{"compound": "cubic Bi3 Mg4", "space_group": "I-43d", "method": "r²SCAN", "cell length a [Å]": 8.986}
{"compound": "rhombohedral ordered Ga0.5Al0.5O", "space_group": "R-3m", "system": "aluminum-site lead, 14.3% Pb", "method": "r²SCAN", "cell length a [Å]": 2.876, "c [Å]": 18.77, "⟨d_NN⟩ (dopant site, 6-fold coordination) [Å]": 2.120, "lattice volume change on a per-atom basis [%]": 8.815}
{"compound": "monoclinic pentavanadium octasulfide (V5S8)", "space_group": "C2/m", "system": "vanadium-site phosphorus (site 1 of 3), 5% P", "method": "r²SCAN", "cell length a [Å]": 11.37, "length of lattice vector b [Å]": 6.870, "c [Å]": 8.054, "⟨d_NN⟩ (dopant site, 6-fold coordination) [Å]": 2.475, "lattice volume change on a per-atom basis [%]": 4.162}
{"compound": "monoclinic ordered Cd0.5Zn0.5Se0.75Te0.25", "space_group": "Pm", "system": "selenium-site arsenic (site 5 of 6), 1 in 12", "method": "r²SCAN", "cell length a [Å]": 7.277, "length of lattice vector b [Å]": 4.231, "c [Å]": 14.04, "⟨d_NN⟩ (dopant site, 4-fold coordination) [Å]": 2.549, "lattice volume change on a per-atom basis [%]": -0.383}
{"compound": "orthorhombic Mo1 O8 Sr4 V1", "space_group": "Cmmm", "method": "r²SCAN", "cell length a [Å]": 5.473, "length of lattice vector b [Å]": 12.76, "c [Å]": 5.469}
{"compound": "Ti3MnFe2", "space_group": "P4/mmm", "system": "Mg substituting for Mn, 1 in 4", "method": "r²SCAN", "remark": "doubtful", "cell length a [Å]": 3.027, "c [Å]": 9.290, "⟨d_NN⟩ (dopant site, 8-fold coordination) [Å]": 2.776, "lattice volume change on a per-atom basis [%]": 9.745}
{"compound": "Zr6Al2P", "space_group": "P-62m", "method": "r²SCAN", "cell length a [Å]": 7.587, "c [Å]": 3.697, "ρ [g/cm^3]": 5.696, "average nearest-neighbor distance ⟨d_NN⟩ [Å]": 2.817, "minimum interatomic distance [Å]": 2.667}
{"compound": "orthorhombic As4 Ga6 P1 Sb1", "space_group": "Pmm2", "system": "arsenic-site tellurium (site 3 of 4), 1 in 8", "method": "r²SCAN", "cell length a [Å]": 4.086, "length of lattice vector b [Å]": 4.127, "c [Å]": 17.11, "⟨d_NN⟩ (dopant site, 4-fold coordination) [Å]": 2.698, "lattice volume change on a per-atom basis [%]": 3.336}
{"compound": "tetragonal zircon bismuth vanadate", "space_group": "I4_1/amd", "system": "vanadium-site tungsten, 25% W", "method": "r²SCAN", "cell length a [Å]": 7.319, "c [Å]": 6.609, "⟨d_NN⟩ (dopant site, 4-fold coordination) [Å]": 1.776, "lattice volume change on a per-atom basis [%]": 3.042}
{"compound": "alpha-SnO", "space_group": "P4/nmm", "system": "Co substituting for Sn, 1 in 16", "method": "r2SCAN+rVV10", "cell length a [Å]": 3.782, "c [Å]": 4.740, "⟨d_NN⟩ (dopant site, 4-fold coordination) [Å]": 1.990, "lattice volume change on a per-atom basis [%]": -0.981}
{"compound": "tetragonal ordered GaP0.25As0.5Sb0.25", "space_group": "P-4m2", "method": "r²SCAN", "cell length a [Å]": 4.053, "c [Å]": 11.46, "ρ [g/cm^3]": 5.132, "average nearest-neighbor distance ⟨d_NN⟩ [Å]": 2.460, "average distance d_avg from Sb to the 4 nearest atoms [Å]": 2.593}
{"compound": "tetradymite-type Sb2SeTe2", "space_group": "R-3m", "system": "antimony-site calcium, 1 in 14", "method": "r2SCAN+D3(BJ)", "cell length a [Å]": 4.189, "c [Å]": 30.61, "⟨d_NN⟩ (dopant site, 6-fold coordination) [Å]": 3.035, "lattice volume change on a per-atom basis [%]": -0.294}
{"compound": "TiSn3S7Te", "space_group": "P3m1", "method": "r2SCAN+D3(BJ)", "cell length a [Å]": 3.646, "c [Å]": 24.15}
{"compound": "trigonal Au2 Ba3 P4 Zn2", "space_group": "P-3m1", "system": "zinc-site copper, 1 in 8", "method": "r²SCAN", "cell length a [Å]": 4.306, "c [Å]": 16.60, "⟨d_NN⟩ (dopant site, 4-fold coordination) [Å]": 2.539, "lattice volume change on a per-atom basis [%]": -0.445}
{"compound": "C15 ScIr2", "space_group": "Fd-3m", "system": "scandium-site magnesium, 1 in 8", "method": "r²SCAN", "cell length a [Å]": 7.368, "⟨d_NN⟩ (dopant site, 16-fold coordination) [Å]": 3.084, "lattice volume change on a per-atom basis [%]": -0.188}
{"compound": "monoclinic Al4 Ta1 Ti3", "space_group": "C2/m", "method": "r²SCAN", "cell length a [Å]": 9.912, "length of lattice vector b [Å]": 5.623, "c [Å]": 4.958}
{"compound": "Ir2Pt", "space_group": "I4/mmm", "system": "Pd substituting for Pt, 1 in 9", "method": "r²SCAN", "cell length a [Å]": 2.737, "c [Å]": 11.67, "⟨d_NN⟩ (dopant site, 12-fold coordination) [Å]": 2.771, "lattice volume change on a per-atom basis [%]": -0.119}
{"compound": "MgHf3Pd12", "space_group": "P4/mmm", "system": "Zn substituting for Pd (site 1 of 5), 1 in 24", "method": "r²SCAN", "cell length a [Å]": 3.987, "c [Å]": 15.64, "⟨d_NN⟩ (dopant site, 12-fold coordination) [Å]": 2.768, "lattice volume change on a per-atom basis [%]": -0.711}
{"compound": "MoNiCuAl", "space_group": "P4mm", "system": "Ag substituting for Cu, 12.5% Ag", "method": "GGA-PBEsol", "cell length a [Å]": 2.707, "c [Å]": 6.965, "⟨d_NN⟩ (dopant site, 12-fold coordination) [Å]": 2.705, "lattice volume change on a per-atom basis [%]": 1.488}
{"compound": "cubic Mo5 Nb3", "space_group": "Im-3m", "method": "r²SCAN", "cell length a [Å]": 6.407}
{"compound": "Ge5Te6", "space_group": "C2/m", "method": "r²SCAN", "cell length a [Å]": 7.118, "length of lattice vector b [Å]": 12.61, "c [Å]": 7.173, "ρ [g/cm^3]": 6.171, "average nearest-neighbor distance ⟨d_NN⟩ [Å]": 2.828, "β (conventional cell) [deg]": 109.3}
{"compound": "In3Ga2Te5", "space_group": "C2/m", "method": "r²SCAN", "cell length a [Å]": 14.25, "length of lattice vector b [Å]": 4.309, "c [Å]": 10.60, "β (conventional cell) [deg]": 119.4}
{"compound": "Au4GaSnSb2", "space_group": "I4/mmm", "method": "r²SCAN", "cell length a [Å]": 5.635, "c [Å]": 11.23, "ρ [g/cm^3]": 11.36, "average nearest-neighbor distance ⟨d_NN⟩ [Å]": 2.755, "minimum interatomic distance [Å]": 2.662}
{"compound": "orthorhombic As1 S2 Sc4", "space_group": "Cmcm", "method": "r²SCAN", "cell length a [Å]": 3.696, "length of lattice vector b [Å]": 11.99, "c [Å]": 12.18, "ρ [g/cm^3]": 3.923, "average nearest-neighbor distance ⟨d_NN⟩ [Å]": 2.531, "average distance d_avg from As to the 6 nearest atoms [Å]": 2.781}
{"compound": "B-vanadium pentoxide", "system": "vanadium-site platinum, 25% Pt", "method": "r²SCAN", "cell length a [Å]": 12.22, "length of lattice vector b [Å]": 4.651, "c [Å]": 5.255, "⟨d_NN⟩ (dopant site, 3-fold coordination) [Å]": 1.944, "lattice volume change on a per-atom basis [%]": 2.446}
{"compound": "triclinic selenium disulfide (SeS2)", "space_group": "P1", "method": "rVV10", "cell length a [Å]": 4.391, "length of lattice vector b [Å]": 6.306, "c [Å]": 6.336}
{"compound": "rhombohedral Hf3 Y2 Zn2", "space_group": "R3m", "system": "zinc-site indium (next to 4 Hf, 4 Y and 3 Zn), 1 in 8", "method": "r²SCAN", "cell length a [Å]": 4.987, "c [Å]": 22.11, "⟨d_NN⟩ (dopant site, 11-fold coordination) [Å]": 3.170, "lattice volume change on a per-atom basis [%]": 1.391}
{"compound": "tetragonal La4 Sc1", "space_group": "I4/mmm", "method": "r²SCAN", "cell length a [Å]": 3.720, "c [Å]": 24.86, "ρ [g/cm^3]": 5.798, "average nearest-neighbor distance ⟨d_NN⟩ [Å]": 3.553, "minimum interatomic distance [Å]": 3.472}
{"compound": "monoclinic Ir3 Ni5 Si8", "space_group": "Cm", "method": "r²SCAN", "cell length a [Å]": 11.70, "length of lattice vector b [Å]": 6.724, "c [Å]": 5.243}
{"compound": "triclinic Al1 Mn1 P1 S6 Y3", "space_group": "P1", "system": "far pair", "method": "r²SCAN", "remark": "not the ground state", "cell length a [Å]": 6.168, "length of lattice vector b [Å]": 9.631, "c [Å]": 9.644, "minimum P–P separation [Å]": 4.861}
{"compound": "monoclinic Au1 Ca2 Sr2", "space_group": "C2/m", "system": "strontium-site barium, 1 in 12", "method": "r²SCAN", "remark": "doubtful: the cells may differ in a second way, such as a distortion that only some of them made, so their differences needn't come from the stated change", "cell length a [Å]": 8.483, "length of lattice vector b [Å]": 13.82, "c [Å]": 8.084, "mean distance between the dopant and the closest atom [Å]": 3.223, "lattice volume change on a per-atom basis [%]": 1.218}
{"compound": "monoclinic Ga4 Ir2 Sr3", "space_group": "C2/m", "method": "r²SCAN", "cell length a [Å]": 11.53, "length of lattice vector b [Å]": 4.442, "c [Å]": 8.671}